HSE06 run on wurtzite AlN (P63mc), K on Al's site, net spin 0 μB at charge 0 and 1 μB at charge -1 (remark: the spin is unsure; may be a broken-symmetry spin state; such energies were too low in their lab check) finished: vertical emission energy for recombination of a conduction band electron with the defect in charge state 0 = 3.17 eV, vertical optical transition energy for electron ionization at q = -1 = 4.71 eV, Eem for hole capture at q = -1 (vertical, if radiative) = 0.88 eV, vertical photoionization energy for hole emission from charge state 0 = 2.43 eV
rev-vdW-DF2 run on substitutional Ag replacing one Si atom in the outermost plane of the Si-terminated hexagonal MoSi2(10-11) surface (remark: this method missed its lab check on pure metals) finished: Ag_Si defect formation energy with chemical potentials from solid Ag and solid Si = 1.06 eV, E_seg (vs. equivalent site 4.5 Å deep, negative when this site is preferred) = -1.36 eV
optB88-vdW on rev-vdW-DF2 geometries run on pristine (110) face of RuAl, ordered monolayer of the carboxylic acid C7HF5O2 (R-COOH → RCOO* + ½ H2, R = pentafluorophenyl), 3.99 molecules per nm², 2 per cell (remark: not checked against measurements; r2SCAN+rVV10's magnetism here may be an artefact) finished: grafting energy per molecule from the vapour onto the ungrafted surface (favourable when negative) = -2.12 eV
HSE06 on r2SCAN geometries run on amorphous Ga2O3, O atom (bonded to 3 Ga; 3.06 Å from the defect) at an O vacancy holding one H (charge -1; as H on metal; the missing O was bonded to 3 Ga; nearest metals Ga at 1.4 Å, Ga at 1.7 Å, Ga at 2.1 Å, Ga at 3.1 Å and Ga at 3.5 Å) (remark: such values missed their lab check; a learned potential made the glass; metals trap two of the electrons) finished: ¹⁷O QCC (C_Q) = 5.49 MHz
BEEF-vdW on rev-vdW-DF2 geometries run on clean rutile SnO2(110) slab, ordered monolayer of the sulfonic acid C18H38O3S (R-SO3H → RSO3* + H*, R = octadecyl, H* on a surface anion) (remark: not checked against measurements; sensitive to the slab's thickness; a small difference, which magnifies errors; at one density or more, not every molecule is bonded to the surface) finished: differential reaction energy per molecule from 3.11 to 4.66 molecules/nm² (negative = favorable) = -1.8 eV
LAK on r2SCAN geometries run on InAlP2 (P-4m2) with Si on 3.12% of the In sites (3.4×10²⁰ cm⁻³), ordered alloy, periodic array of neutral dopants, at the undoped r2SCAN lattice, no spin-orbit coupling (remark: the same calculation in HSE06 missed its lab check; the sampled k-points may miss some valleys) finished: Fermi level position with respect to the valence band edge (EF − Ev) = 2.406 eV, optical effective mass of the conduction electrons = 0.471 m_e, unscreened free-carrier plasma energy = 0.998 eV
optB86b-vdW run on anti-aligned bilayer CdBr2 under interlayer sliding (initial stacking AbC AcB, final stacking AbC BaC), sites lettered from the bottom, anions in capitals (remark: not checked against measurements; sensitive to the choice of valence shells) finished: shear domain wall energy (Frenkel-Kontorova model) = 0.386 eV/nm, energy per unit length of a tensile strain soliton (FK model) = 0.665 eV/nm, tensile DW width (FK model) = 4.83 nm
HSE06 run on HfSiO4 (I4_1/amd, No. 141), substitutional cobalt on the hafnium site, charge +1, spin 3, about C1 symmetry, nucleus: O with 1 Si at 1.64 Å, 1 Co at 1.93 Å and 1 Hf at 2.28 Å, 1.93 Å from the atom with the most spin (remark: a lower, rearranged state exists; the ground state is unsure) finished: a_iso(¹⁷O) = -16.5 MHz, axial component of the ¹⁷O hyperfine tensor, (A∥ − A_iso)/2 = -1.89 MHz, nuclear quadrupole coupling constant of ¹⁷O = -4.10 MHz, EFG asymmetry parameter η = 0.60, atomic spin population (Voronoi partitioning) = 0.157 electrons, s-orbital spin population in the atom's PAW sphere = 0.012 electrons
PBEsol on rescaled r2SCAN geometries run on PtAl (P2_13, No. 198), freestanding 0.73-nm-thick (100)-oriented thin film, 6 atomic layers, both faces Al/Pt-terminated and cut 0.92 Å above the next Al/Pt layer, with 4.2 H atoms/nm² adsorbed in an ordered layer on the top face, 300 K, current along the less conductive in-plane <100> axis (remark: not checked against measurements) finished: ballistic Landauer conductance per width = 3.09 G₀/nm, conductance per unit cross-section in the ballistic limit = 0.328 ×10¹⁵ S/m², ballistic conductance per unit area normalised by its bulk value = 1.57, electrical conductivity normalized to the bulk value for the same constant relaxation time = 1.37, ballistic conductance relative to the clean film along the same crystal direction = 0.684
harmonic transition-state theory on optB88-vdW//rev-vdW-DF2 run on reaction RuCl2(CO)3* → RuCl2(CO)2* + CO* on Ru/Si-terminated CsCl-type RuSi(110) precovered with 16.5 Ru per nm², 0.97 nm² cell (remark: the same calculation in rev-vdW-DF2 missed its lab check on clean surfaces' barriers; the surface itself rearranges; the program warned about an electronic state; may be too fast, as any rise to the separated fragments isn't counted) finished: log10 of the reaction probability per gas-surface collision at 300 °C = 0.0
r2SCAN run on a-InGaZnO4, O atom (bonded to 3 In; 2.41 Å from the defect) at interstitial H (charge +1; as a hydroxyl; nearest metals In at 2.5 Å, Zn at 2.5 Å, Zn at 2.5 Å, Ga at 2.8 Å and Zn at 3.1 Å) (remark: such values missed their lab check; a learned potential made the glass) finished: ¹⁷O QCC (C_Q) = 4.84 MHz, EFG asymmetry parameter η = 0.65
RPBE on rescaled r2SCAN geometries run on Sb (R-3m, No. 166), mode I cleavage on (01-12), A7 structure, cut between atomic planes 2.92 Å apart (remark: not checked against measurements; may depend on the slab's thickness) finished: Griffith work of fracture after relaxation in a 1×1 in-plane cell (both fracture surfaces together) = 0.345 J/m²
HSE06 run on diamond (C), silver on a lattice site, charge +1, spin 1, about C3v symmetry finished: sum of Ag atomic spin populations = 0.30 electrons, sum of C atomic spin populations = 1.70 electrons
rev-vdW-DF2 run on solid Cu(C7H11N2)(C6H12) (C7H11N2 has SMILES CC([NH-])=CC1=NCCC1, C6H12 has SMILES C=CC(C)(C)C), molecular crystal, space group P212121, 4 formula units per primitive cell (remark: this method missed its lab check on differences between like compounds; melting and decomposition are ignored; this method overstates metal-organics' vapor pressures, on average over tenfold; this functional's sublimation energies depend on the pseudopotentials) finished: base-10 logarithm of the vapor pressure in Pa at 25 °C = -2.2, base-10 logarithm of the vapor pressure in Pa at 75 °C = 0.5, base-10 logarithm of the vapor pressure in Pa at 125 °C = 2.5, base-10 logarithm of the vapor pressure in Pa at 175 °C = 4.1, equilibrium sublimation temperature at p = 1 Torr = 387 K
RPBE run on V solute at the Σ3 (112)[1-10] STGB in fcc Cu, one solute atom per 0.63 nm² (remark: the same calculation in r2SCAN missed its lab check) finished: ΔE_seg for the most stable segregation site, bulk Cu substitutional reference (negative = attractive) = -0.11 eV
r2SCAN ΔSCF on r2SCAN+rVV10 geometries run on bare β-Si3N4(0001), F atom (bonded to S; one of 5 alike) of intact adsorbed SF6, coverage 0.67 per nm² (remark: its lab check passed, but had no case like this; the surface is metastable, as it has a lower form; at best metastable, as a reacted form is lower; less sure, as electrons probably drifted into a level that the hole pulls down) finished: F 1s binding energy (referenced to the vacuum level of the adsorbate-free surface, calibrated to one measured line) = 694.19 eV
r2SCAN on r2SCAN+rVV10 geometries run on amorphous SiOₓ with x = 1.75 (modelled as Si40O70), reaction Si-Si + NH3 → Si-NH2 + H-Si of one molecule with one Si-Si bond, at one 2.37 Å bond picked for a low transition state, with the attacked Si bonded to 3 O and 1 Si, and the leaving Si to 3 O and 1 Si at angles of 107°, 110° and 112° to the bond (remark: barely checked against measurements; the glass is a bond-switching model; probably about 0.2 eV too low, to judge by coupled cluster on molecules) finished: E(TS) − E(free molecule) − E(empty glass) = 1.58 eV, reaction barrier measured from the molecule's most stable state beside the bond = 2.02 eV
BEEF-vdW on rev-vdW-DF2 geometries run on bare Pt(111) substrate, ordered monolayer of the phosphonic acid C2H7O3P (R-PO(OH)2 → RPO3H* + ½ H2, R = ethyl) (remark: this kind of calculation missed its lab check; at one density or more, includes a rearrangement of the surface) finished: packing density with the lowest energy per molecule among 3.75, 4.28 and 5 = 3.75 molecules/nm²
PBEsol on HSE06 geometries run on α-quartz SiO2 (P3_221, No. 154), substitutional cadmium on the silicon site, charge -1, spin 1/2, about C1 symmetry, nucleus: O with 1 Si at 1.66 Å and 1 Cd at 2.40 Å, with the most spin finished: a_iso(¹⁷O) = -17.8 MHz, axial component of the ¹⁷O hyperfine tensor, (A∥ − A_iso)/2 = -88.3 MHz, nuclear quadrupole coupling constant of ¹⁷O = -8.83 MHz, atomic spin population (Voronoi partitioning) = 0.613 electrons
TASK run on •O=Hf2 center near the interface of a-HfO2 with single-layer WS2, 1.2 Å into the amorphous HfO2 from interface 2 (remark: one site in one model; a metastable level in HSE06; the defect moves or rebonds away from this site; the same calculation in HSE06 missed its lab check) finished: (+1/0) charge transition level above the VBM of monolayer WS2 = 0.14 eV
r2SCAN run on tetragonal (P42/nmc) ZrO2 doped with La on 6.25% of the cation sites, with compensating vacancies on 1.56% and uncompensated vacancies on 3.12% of the O sites, stress-free, one quasi-random Zr30La2O61 cell (remark: not checked against measurements) finished: maximum pseudocubic lattice parameter = 5.237 Å
RPBE on r2SCAN geometries run on ScAl (Pm-3m, No. 221), substitutional niobium on the scandium site, rich limits set by the pure elements or spontaneous vacancies, ignoring other compounds (remark: not checked against measurements) finished: solution energy of Nb under Sc-rich conditions, relative to bulk Nb = 1.03 eV, solution energy of Nb under Al-rich conditions, relative to bulk Nb = 0.17 eV
HSE06 on r2SCAN geometries run on amorphous Ga-Zn-O with Ga:Zn = 1:5, Zn atom (bonded to 5 O; to 4 O without the defect; 3.56 Å from the defect) at interstitial H (charge -1; as H on metal; nearest metals Zn at 1.6 Å, Zn at 1.7 Å, Ga at 3.3 Å, Zn at 3.4 Å and Zn at 3.5 Å) (remark: such values missed their lab check; a learned potential made the glass; usually not the lowest form at this charge; includes a lasting rearrangement of the glass) finished: nuclear quadrupole coupling constant C_Q of ⁶⁷Zn = 15.7 MHz
r2SCAN with HSE06 band edges + a polaron self-interaction correction run on ordered Hf0.5Zr0.5O2 (Cmmm, No. 65), substitutional potassium on the zirconium site (remark: the host's gap may be too narrow; the carriers probably lie mostly on the host's atoms) finished: (2-/3-) defect level above the top of the valence band = 1.10 eV, (2-/3-) defect level below the bottom of the conduction band = 4.20 eV
TASK run on an As vacancy near the interface of HfO2 on Ga-terminated GaAs(001), 4.7 Å into the GaAs from interface 1, the upper cation-terminated (001) face of GaAs against HfO2, at a site bonded to 4 Ga (remark: one site in one model; the defect moves or rebonds away from this site; not converged with the cell's size; the same calculation in HSE06 missed its lab check) finished: effective correlation energy U_eff at charge state -1 = 0.52 eV, effective correlation energy U_eff at charge state -2 = -0.55 eV
DD-r2SCAN run on ZB GaAs, sulfur-beryllium pair (S_As–Be_Ga), in its lowest form at each charge finished: relaxation volume ΔV_rel of the 0 charge state = -15.9 Å³, strain derivative of the formation energy in charge state 0 under tensile biaxial strain in the (001) plane = 85 meV/%, strain derivative of the defect formation energy under uniaxial tension along [110], charge state 0 = 42 meV/%
DD-r2SCAN run on zinc-blende GaP (F-43m, No. 216), substitutional molybdenum on the gallium site, net spin 2 μB at charge +1 and 1 μB at charge 0 finished: (+/0) defect level above the top of the valence band = 1.02 eV, (+/0) defect level below the bottom of the conduction band = 1.34 eV
r2SCAN ΔSCF on r2SCAN+rVV10 geometries run on hydroxylated hexagonal La2O3(0001) surface at a coverage of 10.0 OH nm⁻², F atom (bonded to Mo, and to 2 La of the surface) of intact adsorbed MoF6, coverage 0.83 per nm² (remark: not checked against measurements; one of several forms of this termination; the surface is metastable, as it has a lower form; a bond of the surface opens; a little less sure, as it converged slowly) finished: F 1s XPS chemical shift referenced to the F atom bonded to Mo in the free MoF6 molecule = -4.95 eV, final-state relaxation contribution to the F 1s chemical shift from fluorine bonded to molybdenum in the free MoF6 molecule = -1.18 eV
r2SCAN run on TaN (P-62m, No. 189), vacancy-mediated zirconium diffusion, on Ta's site, paired with a vacancy of Ta finished: Bader charge on Zr at the saddle point = 2.04 e, μ(Zr) at the transition state = 0 μB, relaxation volume ΔV_rel at the transition state = 3.0 Å³, minimum Zr-N distance at the transition state = 2.17 Å
ωB97M-V with measured sublimation enthalpies run on the reaction Mo(CH2CHCH2)Cp(CO)2(g) + 23/3 O3(g) → Mo(s) + 10 CO2(g) + 5 H2O(g) (remark: this method missed its lab check) finished: reaction enthalpy ΔH at T = 298 K = -65.68 eV
r2SCAN+rVV10 run on 4H-SiC(0001) slab with one OH adsorbed on every first-layer Si atom, band of the O-H stretch of hydrogen-bonded OH bonded to Si (9 modes per cell) at the reacting site before the step O-H* + MoO2Cl2 → O-MoO2Cl* + HCl, 1.0 nm² cell (remark: an idealized termination) finished: harmonic wavenumber of the lowest mode in the band = 3636 cm⁻¹, ν̃_harm of the band's highest-wavenumber component = 3663 cm⁻¹
harmonic transition-state theory on rev-vdW-DF2 run on reaction ZrCpCl3* + H* → ZrCpCl2* + HCl* on Al-terminated D023-ZrAl3(110) (remark: this method missed its lab check on barriers; the path's real top is probably higher; only an estimate, as no saddle converged) finished: log₁₀(k1/s⁻¹), forward step, per site with θ = 1 for each adsorbed reactant, T = 200 °C = -2.2, log₁₀(k1/s⁻¹), forward step, per site with θ = 1 for each adsorbed reactant, T = 300 °C = 0.5, log₁₀(k1/s⁻¹), forward step, per site with θ = 1 for each adsorbed reactant, T = 400 °C = 2.4, log10 of the reverse reaction rate per site in s⁻¹ at unit coverages and 300 °C = 10.5